Calculated properties

Ca1 Mg2 O8 P2 in P-3, no. 147 | DFT-r2SCAN | calculated direct band gap 5.667 eV